compound, space group, system, method, remark, result, experiment
MoVSe4, #187, "Bi substitutional on Mo, 1/4 substitution", PBE+D3(BJ), -, electronic density of states near the Fermi level (within about 0.4 eV) 0.545 states/eV per atom; spin polarisation in the vicinity of the Fermi level -17.38 %; total spin magnetic moment of the cell 3.333 Bohr magnetons; max. atomic spin moment ms 0.849 Bohr magnetons, -
stishovite (SiO2), #136, "(110) face, 14.8 Å thick layer", PBEsol, -, CBM depth below vacuum 4.00 eV, SiO2 (amorphous): electron affinity 0.9 eV (298 K)
tolbachite (CuCl2), #12, "Au substitutional on Cu, Au doping level: 16.7%", PBE+D3(BJ), -, calculated width of the largest electronic gap close to EF 2.933 eV; calculated HOMO-LUMO gap 0.000 eV, -
Ga3Al3As2PSb3, #157, -, PBE, -, lattice constant a 7.239 Å; c 6.906 Å; volumetric mass density 4.430 g/cm^3; average nearest-neighbor distance ⟨dNN⟩ 2.502 Å; separation of the closest pair of atoms 2.408 Å, -
K2PdF4, #139, "(001) face, 12.8 Å thick layer", revPBE, doubtful, electronic density of states near the Fermi level (within about 0.2 eV) 0.264 states/eV per atom, -
rock-salt ZrN, #225, "(001) face, 13.8 Å thick layer", rVV10, -, work function Φ 2.60 eV, ZrN (Fm-3m): work function 3.9 eV
rock-salt AlAs, Fm-3m, -, PBEsol, -, electronic density of states near the Fermi level (within about 0.4 eV) 0.364 states/eV per atom, -
Li3BN2, #136, "Si substitutional on B, 1/4 substitution", r²SCAN, -, lattice constant a 4.711 Å; c 5.261 Å; ⟨d⟩ from the doped site to its 2 NNs 1.629 Å; ΔV_atom/V_atom 5.892 %, -
ZrSnTe4, #10, "2D form, layer number N = 1", optB88-vdW, "doubtful: the k-mesh, or the interpolation on it, may be too coarse", electronic density of states near the Fermi level (within about 0.2 eV) 0.327 states/eV per atom, -
InGa4AlN6, #156, "neutral Ga vacancy defect (site 2 of 4), 36-atom supercell", PBE, -, average outward displacement of the defect's nearest neighbors 0.252 Å; displacement d_max of the most displaced host atom 0.264 Å, -
ScN, #225, "neutral N self-interstitial, in the nitrogen-rich limit, using a cell of 32 atoms", WC, doubtful: it includes the strain energy of another functional's geometry, E_f 4.13 eV, -
Ni3Al5, C2/m, "Cd substituting for Al (next to 7 Al and 5 Ni), 1 in 20", LDA, -, electronic density of states near the Fermi level (within about 0.4 eV) 0.406 states/eV per atom, -
AlCl3, #12, "2D form, 4L", r²SCAN+D4, -, electron effective mass m* 1.10 m₀, -
Fe4Ni, #12, -, MACE-MPA-0 (machine-learned potential), -, volume 11.8 Å3/atom, -
Si5C, #119, "(100) face, 5.4-Å-thick slab passivated with hydrogen", PBE, -, calculated VBM–CBM gap 0.32 eV, -
tetragonal CsO2, #139, -, PBE, -, electronic density of states near the Fermi level (within about 0.2 eV) 2.236 states/eV per atom; average Fermi velocity 0.843 10⁵ m/s, -
Zr2TiGeO8, #47, -, HSE03, -, calculated VBM–CBM gap 2.77 eV, -
AgAu7, Fm-3m, "neutral Au vacancy (next to 12 Au), 32-atom cell, Ag-rich", RPBE, doubtful: it includes the strain energy of another functional's geometry, E_f 0.02 eV, -
Ni5CuAl6, #65, "(010) face, 18.3 Å thick layer", EAM (force field), -, γ_surf 1.19 J/m², -
Li2TaNbO6, #5, -, PBEsol, -, mean separation ⟨d⟩ between lithium and its 4 closest neighbors 2.067 Å, -
PtPdTe4, P21/c, "neutral Pd vacancy, 24-atom cell, from the pure elements", rVV10, doubtful, E_f 0.78 eV, -
CdHgTe2, #156, "neutral Te vacancy defect (next to 3 Cd and 1 Hg), vs. pure elements, 36 atoms/cell", LDA, doubtful: it includes the strain energy of another functional's geometry, E_f 2.98 eV, -
ZrNbN2, #187, "(11-20) face, 7.7 Å thick layer", r²SCAN+rVV10, doubtful: it includes the strain energy of another functional's geometry, γ_surf 2.80 J/m², -
Hf2ZrSe5Te, -, 2D form, LDA, doubtful, work function Φ 5.22 eV, -
T2-MgAl2C2, -, "Sn substitutional on Al, 1/12 substitution", r²SCAN, doubtful: it includes the strain energy of another functional's geometry, ΔE_sub 4.68 eV, -
TaMoS4, #187, "neutral S-on-Mo antisite defect, vs. pure elements, 24 atoms/cell", r²SCAN, doubtful: it includes the strain energy of another functional's geometry, E_f 6.10 eV, -
Ni4As3Bi, #44, "(100) face, 7.3 Å thick layer", LDA, -, electronic density of states near the Fermi level (within about 0.2 eV) 0.554 states/eV per atom, -
In3Al2GaS2Se4, #8, -, PBE+D3(BJ), -, mean separation ⟨d⟩ between gallium and its 4 closest neighbors 2.516 Å; mean separation ⟨d⟩ between aluminum and its 4 closest neighbors 2.492 Å, -
rock-salt PbSe, -, "(110) face, 8.6 Å thick layer", HSE06, -, calculated VBM–CBM gap 1.63 eV, bulk PbSe (Fm-3m): band gap 0.27 eV (approximate)
NbSnS3Se, #8, "2D form, 2L", rVV10, -, cleavage energy 0.39 J/m², -
BiSbSeTe2, #6, "2D form, layer number N = 1", rev-vdW-DF2, doubtful, hole effective mass (harmonic mean over directions) 0.445 m₀, -
NiPt, R-3m, -, PET-OMat-S (machine-learned potential), -, volume 13.5 Å3/atom, -